With GGA-PBE, we obtain for VFeRu2 in Fm-3m a theoretical band gap Eg of 0.00 eV. With GGA-PBE, we obtain for FeF2 in Pbcn a theoretical band gap Eg of 0.35 eV. Calculations on monoclinic Cs2CrS3 in No. 12 with r²SCAN yield a theoretical band gap Eg of 1.05 eV. With HSE, we obtain for hexagonal KTaTe3 in No. 194 a theoretical band gap Eg of 0.00 eV.